F3 Ir1 (space group R-3c, no. 167) | r²SCAN | distance to the next valence band 0.45 eV
Br1 K1 O3 (space group R3m, no. 160) | r²SCAN | distance to the next valence band 0.28 eV
H6 Mg1 Rb2 Sr1 (space group Fm-3m, no. 225) | r²SCAN | distance to the next valence band 0.00 eV
C1 Cl3 F3 Si1 (space group C2/m, no. 12) | r2SCAN+rVV10 | distance to the next valence band 0.00 eV
Fr6SnCl8 (space group R-3) | r2SCAN+rVV10 | distance to the next valence band 1.16 eV
Cs3 O21 P7 Pb2 (space group P-1, no. 2) | r²SCAN | distance to the next valence band 0.03 eV
Ag1 Al2 Cu1 Te4 (space group I-42m, no. 121) | r2SCAN+rVV10 | distance to the next valence band 0.00 eV
C3 S3 Sc2 Y4 (space group C2/c, no. 15) | r²SCAN | distance to the next valence band 0.00 eV
Se3 Sn2 (space group Pnma, no. 62) | r2SCAN+rVV10 | distance to the next valence band 0.12 eV
S3 Sc1 Tl3 (space group P21/m, no. 11) | r2SCAN+rVV10 | distance to the next valence band 0.37 eV
Ba4InNbO8 (space group Cmmm) | r²SCAN | distance to the next valence band 0.00 eV
Ni1 O6 Sr1 Te1 (space group P312, no. 149) | r2SCAN+U | distance to the next valence band 0.02 eV
Ga1 O1 P1 S3 (space group P1, no. 1) | r²SCAN | distance to the next valence band 0.30 eV
C4H4N6O4 (space group P21/c, no. 14) | r2SCAN+rVV10 | distance to the next valence band 0.00 eV
Ag2 As1 Na1 S4 (space group I-42m, no. 121) | r²SCAN | distance to the next valence band 0.22 eV
Cu2 K2 Se4 Th1 (space group C2/m, no. 12) | r2SCAN+rVV10 | distance to the next valence band 0.32 eV
Cd1 Cs1 Li1 O7 P2 (space group Pmc21, no. 26) | r²SCAN | distance to the next valence band 0.00 eV
Ag4 S5 Ti1 (space group I4, no. 79) | r²SCAN | distance to the next valence band 0.22 eV
Cl2 Fr1 Tl1 (space group R-3m, no. 166) | r2SCAN+rVV10 | distance to the next valence band 0.90 eV
Br4 Li2 Zn1 (space group Pnma, no. 62) | r²SCAN | distance to the next valence band 0.00 eV
Ca1 Cu1 Lu1 Se3 (space group Cmcm, no. 63) | r²SCAN | distance to the next valence band 0.00 eV
C9H5NO3 (space group Pbcn, no. 60) | r2SCAN+rVV10 | distance to the next valence band 0.00 eV
Ce1 Na8 O6 (space group R-3, no. 148) | r²SCAN | distance to the next valence band 0.00 eV
NaYSn2Br8 (space group P2/m) | r2SCAN+rVV10 | distance to the next valence band 0.11 eV